Computed values

Formula, Symmetry, System, Theory, Remark, Result
"HF/Si(100) adsorption system, bare p(2×2) substrate with buckled dimers", -, "coverage 0.85 per nm², reacted: split into F (on Si) and H (on Si), 1 F-H bond opened", ωB97M-V//r2SCAN+rVV10, the same calculation in r2SCAN+rVV10 missed its lab check; other products may be lower, adsorption energy of the reacted state relative to the gas-phase molecule (negative if exothermic) -3.17 eV
borophosphosilicate glass with a 3:2:14 molar ratio of boron to phosphorus to silicon (model composition Si28B6P4O75), -, "reaction P=O + H2O → P(OH)-OH of one molecule with one P=O bond, at one 1.46 Å bond chosen for a low-energy saddle point, where the P under attack has 4 O neighbours and the O of the double bond has 1 P", r2SCAN+rVV10, the glass is a bond-switching model; other bonds change too; a higher saddle may lie on the way, ΔZPE‡ relative to the separated gas molecule and glass host 0.03 eV
"hydroxylated α-Al2O3(0001), with 15.3 bridging OH per nm², after replacing 10.2 OH per nm² by Br", -, "reaction OH(surface) + 1/2 Br2(g) → Br(surface) + 1/2 O2(g) + 1/2 H2(g), 1.37 nm² cell", HSE06//r2SCAN+rVV10, "not checked against measurements; a rebuilt layer, which a real surface needn't reach", "avg. reaction energy, zero to current coverage 2.51 eV"
Cu at the Σ7 (321)[-111] symmetric tilt grain boundary in fcc Ir, -, "most stable site, one solute atom per 0.83 nm²", DFT (r2SCAN), -, d_min(Cu-Ir) at the Cu solute 2.71 Å; Bader partial charge of the Cu impurity atom 0.39 e; atomic volume of the Cu solute (Voronoi) 14.4 Å3
diamond-cubic Ge, Fd-3m, "N on Ge's site next to Sn on Ge's site, at the measured lattice, charge +1, atom: Sn with 1 N at 2.29 Å and 3 Ge at 2.63 to 2.64 Å, part of the defect", HSE06 ΔSCF on r2SCAN geometries, "such values missed their lab check, which had only other elements; one k-point can split like atoms by about 0.3 eV", ΔEB(Sn 3d) relative to Sn_Ge (q = 0) 0.86 eV
L10 TiAl(111) with one adsorbed Cl atom per cell, -, surface cell area 111 Å², r2SCAN + Boltzmann transport, this method missed its lab check on pure metals, "fraction of drift momentum lost in surface scattering, 1 - p (0 if specular) 0.827; Δρ·d per surface, thick-film limit, averaged over current directions 15.09 μΩ cm nm; thickness-normalised excess resistivity Δρ·d for one surface of a thick film, current in the [1-10] direction 11.51 μΩ cm nm; thickness-normalised excess resistivity Δρ·d for one surface of a thick film, current in the [11-2] direction 18.66 μΩ cm nm; diffuse scattering cross section per defect 0.1 Å²; resistivity-thickness product increment from surface defects, per unit areal density (1 nm⁻²), referenced to the clean surface 0.02 μΩ cm nm"
MoBr2(CO) → MoBr(CO) + Br (gas phase), -, -, CCSD(T)//ωB97X-D3(BJ), not checked against measurements, BDE(0 K) 2.93 eV
Ge–Ge bond scission by OH⁻ in water for the germanium model cluster GeH(GeH3)F–GeH3, -, "1 M etchant, 3 more waters treated explicitly, associative channel", ωB97M-V/SMD//B3LYP-D4, this method missed its lab check; the change with temperature is unreliable; ωB97M-V's barriers for Ge and SiGe are far above those from measured etch rates, Gibbs free energy of activation ΔG‡ at 80 °C for the greatest climb from the reactants or any previously reached minimum 92.6 kJ/mol; log10 of the Eyring rate constant per bond (s⁻¹) at 80 °C and 1 M etchant -0.8
the reaction CHCHCHCHCCC* + O* → CCHCHCHCCC* + OH* on Mo(110), -, -, harmonic transition-state theory on r2SCAN+rVV10//rev-vdW-DF2, the same calculation in rev-vdW-DF2 missed its lab check on barriers, "lg(kf/s⁻¹) at 200 °C, site-normalised, unit coverages -1.3; lg(kf/s⁻¹) at 300 °C, site-normalised, unit coverages 1.2; lg(kf/s⁻¹) at 400 °C, site-normalised, unit coverages 3.0; log10 of the reverse rate coefficient in s⁻¹ per surface site at 300 °C, for unit coverages of the reacting species 6.8"
gaseous Zr(NMe2)4(NHMe2), -, -, PBE0-D3(BJ), -, permanent electric dipole moment 3.58 D; orbital energy of the HOMO -5.07 eV; calculated E_gap (HOMO-LUMO) 4.66 eV; ZPVE 1101.3 kJ/mol; standard-state entropy at 298 K 707 J/(mol K); harmonic frequency of the mode with the highest IR intensity 2946 cm-1
the reaction acac* → CH3C(O)CHC(CH2)O* + H* on Cu(111), -, acac: acetylacetonate, r2SCAN+rVV10//rev-vdW-DF2, not checked against measurements, ΔE_rxn (species adsorbed separately) 0.18 eV
amorphous HfO2 surface with an OH density of 6.7 nm⁻², -, "reaction tBuCOOH → O2CtBu* + H* (by O-H scission; tBuCOOH = pivalic acid), 10 Pa gas pressure, 1.19 nm² cell", transition-state theory on r2SCAN+rVV10, "this method missed its lab check on sticking probabilities; a lower path may exist; an unconfirmed saddle; one patch of a glass that a learned potential made; other bonds change too; the product can fall back, so it assumes a further step that takes 1 s; with estimated vibrations", "log₁₀ of the net reaction rate per surface site (s⁻¹) at 150 °C, side reactions ignored 2.2; log₁₀ of the net reaction rate per surface site (s⁻¹) at 250 °C, side reactions ignored 1.7; log₁₀ of the net reaction rate per surface site (s⁻¹) at 350 °C, side reactions ignored -0.2; log₁₀ of the net reaction rate per surface site (s⁻¹) at 450 °C, side reactions ignored -2.1"